DFT results

1. orthorhombic TiW₂HfSi₄ (Pmm2), (001) in-plane biaxial strain of +2.4%: DFT (LDA) lattice constant a 3.040 Å, lattice constant b 8.105 Å, lattice constant c 5.000 Å, density 9.521 g/cm³, mean distance to the nearest neighbour 2.601 Å, shortest distance from Hf to its first shell of neighbours 2.736 Å
2. Ba3Zr2Te7 (I4/mmm): MACE-MPA-0 (machine-learned potential) volume 37.5 Å³/atom
3. monoclinic Pt₄SiGe₃ (Pm): DFT-PBE volume 16.6 Å³/atom
4. LaOBiS₂, nanosheet, under an in-plane biaxial strain of +2%: RPBE electron affinity 4.37 eV
5. BiOBr (Pnma), +1.5% biaxial strain in the (001) plane: DFT-r2SCAN theoretical band gap 3.15 eV; vs observed: unstrained BiOBr (P4/nmm): band gap = 2.77 eV
6. tetragonal zirconium diselenide (P4₂/nmc): GFN1-xTB (tight binding) volume 23.9 Å³/atom
7. trigonal PbGaSnH (P3m1): MACE-MPA-0 (machine-learned potential) volume 21.8 Å³/atom
8. monoclinic Y₂Bi₂Se₃Te₃ (Cm), (100) plane strained biaxially by -4.5%, remaining dimensions unchanged: r2SCAN+D3(BJ) energy relative to the unstrained cell 42.81 meV/atom, mean in-plane stress, positive in tension -5.302 GPa
9. rhombohedral Cd₄MnS₅ (R3m), (0001) plane strained biaxially by -3%, remaining dimensions unchanged: WC largest spin moment on one atom 4.541 μB, energy relative to the unstrained cell 20.17 meV/atom, mean in-plane stress, positive in tension -4.693 GPa
10. trigonal Hf₂VNb₃N₆ (P3m1): DFT (LDA) volume 10.3 Å³/atom
11. tetragonal CsKMgTe₂ (P4̄m2): DFT-PBEsol elastic constant C33 36.10 GPa, elastic constant C44 5.15 GPa, Poisson's ratio (Hill average) 0.350, longitudinal speed of sound in a polycrystal 2.827 km/s, transverse speed of sound in a polycrystal 1.357 km/s, elastic Debye temperature 132.0 K
12. hexagonal NbTi₂MoS₈ (P6̄m2): PET-OMat-S (machine-learned potential) (remark: doubtful: it includes the strain energy of another functional's geometry) energy of formation -1.01 eV/atom
13. orthorhombic HZO (Cmmm): PET-OMAD-S (machine-learned potential) energy relative to the Pban structure 32.00 meV/atom
14. omega-phase titanium, (112̄0) in-plane biaxial strain of +1.6%: DFT (LDA) strain normal to the (11-20) plane -1.232 %
15. monoclinic Sc₄InB₂N₇ (Cm), (001) in-plane biaxial strain of +1%: SevenNet-0 (machine-learned potential) volume 12.2 Å³/atom
16. CdI2-type hafnium diselenide: r2SCAN+rVV10 lowest optical phonon at the zone centre (negative if imaginary) 104.1 cm⁻¹